Simulation summary

DD-PBE0 on HSE06 geometries predicts that Au on Al's site in wurtzite AlN in P63mc (charge 0, spin 1, about C1 symmetry, nucleus: Al with 4 N at 1.88 to 1.90 Å, 3.12 Å from the atom with the most spin) (remark: the isotropic part lacks core polarization) has an isotropic hyperfine parameter a for ²⁷Al of -6.91 MHz and a ²⁷Al anisotropic hyperfine constant b (A∥ = a + 2b) of 0.28 MHz.
DD-PBE0 on HSE06 geometries predicts that an O_i-Ga_Al pair in corundum (Al2O3) (charge -1, spin 1/2, about C1 symmetry, nucleus: Al with 7 O at 1.86 to 2.15 Å, 1.98 Å from the atom with the most spin, mean of 2 alike) (remark: this charge is never the stable one; the isotropic part lacks core polarization) has an isotropic hyperfine parameter a for ²⁷Al of -34.3 MHz and a ²⁷Al anisotropic hyperfine constant b (A∥ = a + 2b) of 0.84 MHz.